A two-dimensional crystal of MgPSe<sub>3</sub> was studied in PBEsol, where its calculated largest eigenvalue gap in the neighborhood of the Fermi level equals 1.990 eV and its calculated energy gap between occupied and unoccupied states equals 1.990 eV.